Calculated properties

Crystal & Space group & System & Functional & Distance from the O atom to its nearest neighbour, P (charge 0) [Å] & Distance from the O atom to its nearest neighbour, Al (charge -2) [Å] \\
\hline
ordered Ga$_{0.75}$Al$_{0.25}$P & P$\bar{4}$3m & O interstitial defect, ordered alloy & DFT (r2SCAN) & 1.58 & 1.84 \\